At the RPBE on r2SCAN geometries level, Zn impurity in TiRu [Pm-3m] (rich limits set by the pure elements or spontaneous vacancies, ignoring other compounds) (remark: the same calculation in r2SCAN missed its lab check; this route is in doubt) shows an equilibrium Ea for Ru-vacancy-assisted diffusion from the ground-state site, Ru-rich of 8.28 eV and an equilibrium Ea for Ru-vacancy-assisted diffusion from the ground-state site, Ti-rich of 4.84 eV.